Calculated properties

Q: What does HISS give for near-interfacial oxygen vacancy in the HfO2/Si(001) system (0.3 Å into the amorphous HfO2 from interface 1, the upper (001) face of Si against HfO2) (remark: one site in one model; shallow levels aren't counted; the defect moves or rebonds away from this site; a nearby site is lower)?
A: The stable charge across the gap of Si is 0.00 e.

Q: What does r2SCAN give for an N dangling bond (backed by two Si) near the interface of Si2N2O on Si(001) (3.2 Å into the amorphous Si2N2O from interface 2) (remark: one site in one model; shallow levels aren't counted)?
A: The stable charge across the gap of Si is -1 e.

Task: estimate the HSE06 result for a regular Si-Si bond with added 2 H near the interface of nitrided SiO2 on Si(001) (distance from interface 1 into the Si: 1.2 Å) (remark: one site in one model; shallow levels aren't counted).
Answer: stable charge across the gap of Si 0.00 e

Task: estimate the r2SCAN result for an O vacancy near the interface of HfO2/SiO2 on Si(110) (interface 1: SiO2 on upper Si(110) face, distance into amorphous SiO2: 2.5 Å, nearest neighbors of site: 2 Si) (remark: one site in one model; shallow levels aren't counted).
Answer: stable charge across the gap of Si 0.00 e

Task: estimate the HSE06 result for O interstitial near the Si4O5N2–Si(001) interface (0.8 Å into the Si from interface 2, bonded to 2 Si at charge 0) (remark: one site in one model; shallow levels aren't counted).
Answer: stable charge across the gap of Si 0.00 e

Q: What does HISS give for N_Si + H near the Al2O3/Si(001) interface (depth 3.5 Å in the Si, upper (001) face against Al2O3, interface 1) (remark: one site in one model; shallow levels aren't counted; the passivant doesn't stay bonded at the defect)?
A: The stable charge across the gap of Si is 0.00 e.

Task: estimate the r2SCAN result for near-interfacial nitrogen vacancy in the Si3N4/Si(111) system (a-Si3N4 side, 5.1 Å from interface 2, site with 3 Si nearest neighbors) (remark: one site in one model; shallow levels aren't counted).
Answer: stable charge across the gap of Si 1 e